Calculated properties

We ran PBEsol on intermetallic WPt5Zn4 in P4/mmm, No. 123 and found that its density of states within about 0.2 eV of the Fermi energy is 0.331 states/eV per atom.

When a (100) film of Zr2Sn (about 8 Å thick, with Ge for the outermost Sn) is calculated with r2SCAN, the density of states within about 0.2 eV of the Fermi energy is 1.121 states/eV per atom.

When the (100) face of intermetallic Ir3Cu4Al3 in P2/m, No. 10 (thickness t = 22.5 Å) is calculated with PBEsol, the density of states within about 0.2 eV of the Fermi energy is 0.487 states/eV per atom.

We ran HSE06 on the (10-10) face of strontium platinum copper silicide (SrPt2CuSi2) in P-3m1, No. 164 (thickness t = 7.2 Å) and found that its density of states within about 0.2 eV of the Fermi energy is 0.393 states/eV per atom.

We ran AM05 on a (10-11) film of Co2PdNi2 (about 9 Å thick (on the ordered crystal's own axes), with Pt for the outermost Pd) and found that its density of states within about 0.2 eV of the Fermi energy is 1.345 states/eV per atom, its spin polarization near EF is -67.21 % and its largest local spin magnetic moment μ_spin is 1.917 μB.

We ran r²SCAN+rVV10 on a (100)-oriented slab of ruthenium boride (RuB2) (roughly 10 angstroms thick) and found that its density of states within about 0.2 eV of the Fermi energy is 0.260 states/eV per atom.

We ran PBEsol on the (100) face of strontium copper germanide (SrCu3Ge2) in C2/m, No. 12 (thickness t = 14.2 Å) and found that its density of states within about 0.2 eV of the Fermi energy is 0.324 states/eV per atom.

We ran HSE03+SOC on the (110) face of intermetallic Zr2MoAu in P4/mmm, No. 123 (thickness t = 7.2 Å) and found that its density of states within about 0.2 eV of the Fermi energy is 0.770 states/eV per atom.

When the (101) face of intermetallic Zr3Fe2Au in P4/mmm, No. 123 (thickness t = 8.9 Å) is calculated with PBEsol, the density of states within about 0.2 eV of the Fermi energy is 1.073 states/eV per atom.

When the (11-20) face of lanthanum cobalt silicide (La2CoSi) in R3m, No. 160 (thickness t = 6.1 Å) is calculated with HSE06, the density of states within about 0.2 eV of the Fermi energy is 0.717 states/eV per atom.

We ran PBEsol on a (001)-oriented slab of intermetallic WPd4 (thickness ≈ 8 Å, Ag substituted for the outermost Pd) and found that its density of states within about 0.2 eV of the Fermi energy is 1.049 states/eV per atom.

When Zr2Nb2C3 in C2/m is calculated with PBEsol, the density of states within about 0.2 eV of the Fermi energy is 0.306 states/eV per atom.

We ran optPBE-vdW on the (11-20) face of ruthenium boride (RuB) in P-6m2, No. 187 (thickness t = 9.9 Å) and found that its density of states within about 0.2 eV of the Fermi energy is 0.505 states/eV per atom.

We ran LDA on the (110) face of intermetallic MgZrCo2 in Fm-3m, No. 225 (thickness t = 8.6 Å) and found that its density of states within about 0.2 eV of the Fermi energy is 0.737 states/eV per atom.

When the (010) surface of Sc3As2 in Pnma (5.8 Å film) is calculated with r²SCAN+D3(BJ), the density of states within about 0.2 eV of the Fermi energy is 1.062 states/eV per atom.

When ordered Hf0.5Zr0.5B2 in P6/mmm, No. 191 is calculated with WC, the density of states within about 0.2 eV of the Fermi energy is 0.109 states/eV per atom.